At the DFT-r2SCAN level, CrNi6Sb (#123) shows a log moment slope with log volume of 1.45 and a hydrostatic bulk modulus of 193 GPa.
According to DFT-r2SCAN, Ba6MgZn (I4/mmm) has a log moment slope with log volume of 0.33 and a hydrostatic bulk modulus of 11.1 GPa.
At the DFT-r2SCAN level, RhSnRuO6 (#102) shows a log moment slope with log volume of 1.51 and a hydrostatic bulk modulus of 237 GPa.
At the DFT-r2SCAN level, TiTa4 (#166) shows a log moment slope with log volume of 9.93 and a hydrostatic bulk modulus of 179 GPa.
According to r2SCAN+U, LiCrMo2O8 (P-1) has a log moment slope with log volume of 0.05 and a hydrostatic bulk modulus of 47.8 GPa.
At the DFT-r2SCAN level, Mn6FePt (#123) shows a log moment slope with log volume of 0.63 and a hydrostatic bulk modulus of 110 GPa.
At the DFT-r2SCAN level, HfTi2GaC (#123) shows a log moment slope with log volume of 5.04 and a hydrostatic bulk modulus of 155 GPa.
At the DFT-r2SCAN level, Sc2ZrFe9 (#166) shows a log moment slope with log volume of 0.85 and a hydrostatic bulk modulus of 133 GPa.
According to DFT-r2SCAN, Mn3Ir (#63) has a log moment slope with log volume of 0.69 and a hydrostatic bulk modulus of 138 GPa.
At the DFT-r2SCAN level, La2MnNi3Ge4 (#115) shows a log moment slope with log volume of 0.59 and a hydrostatic bulk modulus of 108 GPa.
According to DFT-r2SCAN, ScZrFeSi2 (#12) has a log moment slope with log volume of 1.75 and a hydrostatic bulk modulus of 127 GPa.
At the DFT-r2SCAN level, VPd9Ga2 (P4/mmm) shows a log moment slope with log volume of 3.20 and a hydrostatic bulk modulus of 177 GPa.
According to r2SCAN+rVV10, Ba2NbS4 (I4/mmm) has a log moment slope with log volume of 0.92 and a hydrostatic bulk modulus of 67.8 GPa.
According to DFT-r2SCAN, Sr2Co2Ge2C (C2/m) has a log moment slope with log volume of 3.05 and a hydrostatic bulk modulus of 59.9 GPa.
At the DFT-r2SCAN level, YZr3Fe8 (#160) shows a log moment slope with log volume of 1.05 and a hydrostatic bulk modulus of 126 GPa.
At the DFT-r2SCAN level, LaNiRhSb2 (#129) shows a log moment slope with log volume of 2.43 and a hydrostatic bulk modulus of 110 GPa.
According to DFT-r2SCAN, La3MnPd12 (#123) has a log moment slope with log volume of 0.20 and a hydrostatic bulk modulus of 125 GPa.
According to DFT-r2SCAN, Mg5Ni4Cu (#123) has a log moment slope with log volume of 6.44 and a hydrostatic bulk modulus of 91.4 GPa.
According to DFT-r2SCAN, LaY6Sc (#123) has a log moment slope with log volume of 0.75 and a hydrostatic bulk modulus of 37.3 GPa.
According to DFT-r2SCAN, Ta5Fe (C2/m) has a log moment slope with log volume of 3.97 and a hydrostatic bulk modulus of 192 GPa.
At the DFT-r2SCAN level, Ca2FeNi3P4 (#115) shows a log moment slope with log volume of 1.12 and a hydrostatic bulk modulus of 115 GPa.
At the DFT-r2SCAN level, MnCoAl2 (P4/mmm) shows a log moment slope with log volume of 1.63 and a hydrostatic bulk modulus of 128 GPa.
At the DFT-r2SCAN level, Ca2Pt2O7 (#227) shows a log moment slope with log volume of 0.20 and a hydrostatic bulk modulus of 165 GPa.
According to DFT-r2SCAN, V6Cr5Ni (#71) has a log moment slope with log volume of 4.35 and a hydrostatic bulk modulus of 141 GPa.